First-principles data

Q: What does r²SCAN shifted to the HSE06 gap give for Bi2O11Sr6 [P1, No. 1]?
A: The refractive index at 589 nm in a direction 9° from the a axis is 1.98, the n(589 nm) at 36° from the b axis is 1.99 and the principal refractive index at 589 nm (axis inclined 37° to c) is 2.02.